Within DFT (r2SCAN), the 119Sn Mössbauer spectrum of tetragonal Rh2PdSn [P4/mmm] is found to have a chemical isomer shift of tin relative to SnO2 or CaSnO3 of 1.44 mm/s, a ΔEQ(Sn) of 0.10 mm/s, a principal EFG component Vzz at the Sn site of -1.24 ×10²¹ V/m² and a (Vxx − Vyy)/Vzz at the Sn site of 0.00.
tetragonal ScTi3Cu2 [P4mm] was studied in DFT (r2SCAN), where its principal EFG component Vzz at the Sc site equals -3.31 ×10²¹ V/m², its (Vxx − Vyy)/Vzz at the Sc site equals 0.00, its magnitude of e²qQ/h at the Sc site equals 17.6 MHz and its highest-frequency Sc NQR line equals 3.77 MHz.
Within DFT (r2SCAN), monoclinic MoNiIr [P2_1/m] is found to have an elastic tensor component C44 of 106 GPa, an elastic tensor component C55 of 147 GPa, an elastic tensor component C66 of 90.3 GPa, an elastic tensor component C15 of 0.6 GPa, an elastic tensor component C25 of 6.0 GPa and an elastic tensor component C35 of -6.3 GPa.
triclinic SrLa3Ti4O12 [P1] was studied in hybrid DFT (HSE06), where its largest magnitude of the magnetisation integrated over one Ti-centred atomic sphere equals 0.66 Bohr magnetons.
Within DFT (r2SCAN), tetragonal Sc2Fe5GeB2 [P4/mbm] is found to have a saturation magnetization of 0.73 T and a spin polarization at the Fermi level of -41 %.
Within DFT (r2SCAN), orthorhombic SrCoN [Pnma] is found to have a magnitude of e²qQ/h at the Co site of 53.7 MHz, a highest-frequency Co NQR line of 11.5 MHz, a principal EFG component Vzz at the N site of -0.96 ×10²¹ V/m², a (Vxx − Vyy)/Vzz at the N site of 0.89, a magnitude of e²qQ/h at the N site of 0.474 MHz and a highest-frequency N NQR line of 0.461 MHz.
Within DFT (r2SCAN), orthorhombic ordered Ba0.625Sr0.125Ca0.25 [Pmc2_1] is found to have a mean atomic volume of 58.7 Å³/atom.
orthorhombic TaNb6W [Amm2] was studied in DFT (r2SCAN), where its average Bader volume of Ta equals 18.6 Å^3, its average Bader volume of Nb equals 16.9 Å^3 and its average Bader volume of W equals 21.4 Å^3.
cubic HfNbCr4 [F-43m] was studied in DFT (r2SCAN), where its elastic tensor component C11 equals 317 GPa, its elastic tensor component C12 equals 176 GPa and its elastic tensor component C44 equals 88.7 GPa.
Within DFT (r2SCAN), tetragonal MgMnRh2 [P4/mmm] is found to have a (Vxx − Vyy)/Vzz at the Rh site of 0.98.
orthorhombic LaCu5Al7 [Imm2] was studied in DFT (r2SCAN), where its heat of formation equals -0.35 eV/atom.
Within r2SCAN + spin-orbit coupling, monoclinic C12H10Li2N4O10 [P2_1/m] is found to have a spin-orbit-induced spin splitting in the valence band of 0.00 meV, a linear-in-k valence-band spin-splitting parameter of 0.00 eV Å, a magnitude of the conduction-band spin splitting of 0.00 meV and a conduction band spin splitting parameter αc of 0.00 eV Å.
Within r2SCAN+rVV10, monoclinic La8Sn3Bi3 [C2] is found to have an average Bader volume of La of 26.4 Å^3, an average Bader volume of Sn of 43.1 Å^3 and an average Bader volume of Bi of 44.1 Å^3.
orthorhombic HfZr2N [Immm] was studied in DFT (r2SCAN), where its principal EFG component Vzz at the Hf site equals -28.8 ×10²¹ V/m², its (Vxx − Vyy)/Vzz at the Hf site equals 0.50, its magnitude of e²qQ/h at the Hf site equals 2350 MHz, its highest-frequency Hf NQR line equals 490 MHz, its principal EFG component Vzz at the Zr site equals 6.89 ×10²¹ V/m² and its (Vxx − Vyy)/Vzz at the Zr site equals 0.42.
CaTa2O6 [Fm-3m] was studied in DFT (r2SCAN), where its SOC-corrected cohesive energy equals 6.96 eV/atom.
trigonal Cs3BaCa2H9 [P-3m1] was studied in DFT (r2SCAN), where its electron DOS mass mde equals 1.0 m0, its conduction-band effective DOS at 300 K equals 2.6e+19 cm⁻³, its energy offset of the second conduction band from the first equals 0.87 eV, its hole effective mass mh* equals 1.6 m0, its valence band DOS mass equals 3.8 m0 and its effective density of states in the valence band at 300 K equals 1.9e+20 cm⁻³.
Within DFT (r2SCAN), trigonal AcScPuO6 [P-31c] is found to have an effective density of states in the valence band at 300 K of 4.8e+20 cm⁻³, an energy separation to the next valence band of the same spin of 0.00 eV and an energy distance to the opposite-spin VBM of 1.16 eV.
Within DFT (r2SCAN), NiRh4Ir5 [P4/mmm] is found to have a heat of formation of 0.00 eV/atom.
Within r2SCAN+rVV10, rhombohedral CaZrSb2 [R3m] is found to have a ratio of absorption cross-section to particle volume for a small sphere suspended in water at wavelengths of 400 to 700 nm of 13 μm²/μm³ and a ratio of absorption cross-section to particle volume for a small sphere suspended in water at wavelengths of 700 to 1350 nm of 7.9 μm²/μm³.
Within DFT (r2SCAN), orthorhombic ZrNb3C4 [Cmmm] is found to have a shortest Nb–C bond length of 2.23 Å and a shortest Zr–C bond length of 2.30 Å.
LiNdSn [P63mc] was studied in DFT (r2SCAN), where its average Bader volume of Li equals 3.8 Å^3, its average Bader volume of Nd equals 24.1 Å^3 and its average Bader volume of Sn equals 47.9 Å^3.
Within DFT (r2SCAN), NiIrCuAl [F-43m] is found to have a calculated E_gap with SO coupling of 0.00 eV.
Within hybrid DFT (HSE06), triclinic LiEu4Ti3O12 [P-1] is found to have a calculated bandgap energy of 0.00 eV.
trigonal Cs3Sb2I6Cl3 [P-3m1] was studied in r2SCAN+rVV10, where its magnitude of e²qQ/h at the I site equals 861 MHz, its highest-frequency I NQR line equals 258 MHz, its principal EFG component Vzz at the Cl site equals 12.0 ×10²¹ V/m², its (Vxx − Vyy)/Vzz at the Cl site equals 0.03, its magnitude of e²qQ/h at the Cl site equals 23.7 MHz and its highest-frequency Cl NQR line equals 11.9 MHz.
Within DFT (r2SCAN), triclinic K2U3Te4O18 [P-1] is found to have an electron DOS mass mde of 19 m0, a conduction-band effective DOS at 300 K of 2.1e+21 cm⁻³, an energy offset of the second conduction band from the first of 0.02 eV, a hole effective mass mh* of 4.5 m0, a valence band DOS mass of 4.5 m0 and an effective density of states in the valence band at 300 K of 2.4e+20 cm⁻³.
Within DFT (r2SCAN), rhombohedral Li3Mn3VS8 [R-3m] is found to have a ⟨q_Bader⟩(Li) of 0.90 e, a ⟨q_Bader⟩(Mn) of 1.36 e, a ⟨q_Bader⟩(V) of 1.60 e and a ⟨q_Bader⟩(S) of -1.05 e.
Within DFT (r2SCAN), orthorhombic Sc2CuN [Cmcm] is found to have a Fermi-level density of states of 0.57 per eV per atom.
rhombohedral KNa2AcBr6 [R3] was studied in r2SCAN + spin-orbit coupling, where its spin-orbit-induced spin splitting in the valence band equals 5 meV, its magnitude of the conduction-band spin splitting equals 0.00 meV and its conduction band spin splitting parameter αc equals 0.09 eV Å.
quadruple perovskite SrCu3Ru4O12 was studied in hybrid DFT (HSE06), where its calculated bandgap energy equals 0.41 eV.
YPd12In3 [P4/mmm] was studied in DFT (r2SCAN), where its Y-4d N(EF) per eV per Y atom equals 0.36, its Pd-4d N(EF) per eV per Pd atom equals 0.65, its In-5s N(EF) per eV per In atom equals 0.18 and its In-5p N(EF) per eV per In atom equals 0.17.
YMo2SiC [Cmcm] was studied in DFT (r2SCAN), where its principal EFG component Vzz at the Y site equals 0.91 ×10²¹ V/m², its (Vxx − Vyy)/Vzz at the Y site equals 0.69, its principal EFG component Vzz at the Mo site equals 9.25 ×10²¹ V/m², its (Vxx − Vyy)/Vzz at the Mo site equals 0.65, its magnitude of e²qQ/h at the Mo site equals 4.92 MHz and its highest-frequency Mo NQR line equals 1.38 MHz.
Within r2SCAN+rVV10 shifted to the HSE06 gap, monoclinic NaBBr3 [P2_1/c] is found to have a n(0) of 1.86, an optical permittivity ε_opt of 3.44, a refractive index at 589 nm of 1.89, a long-wavelength birefringence of 0.054, a refractive-index anisotropy at 589 nm of 0.058 and an Abbe coefficient of 35.